Crystal; Symmetry; Theory; Calculated VBM–CBM gap [eV]
Ti3Sn; #59; mBEEF; 0.00